Task: estimate the HSE06 (VASP, unrelaxed) result for the phosphorus impurity occupying silicon site 1 in plane 1, surrounded by 4 Si, at an amorphous Ti0.33Si0.67 contact on silicon (sample 3).
Answer: ΔE_seg (bulk reference) -0.5 eV and change in electron Schottky barrier height -0.500 eV

Q: What does r2SCAN (our DFT code, on VASP's structure, k points: 4) give for C-doped a-Ti0.62(Si,Ge)0.38/Si0.5Ge0.5 contact sample 1 (dopant on Si site 2, plane 3, coordination: 2 Ge + 2 Si)?
A: The ΔE_seg (bulk reference) is -0.31 eV and the change in electron Schottky barrier height is 0.065 eV.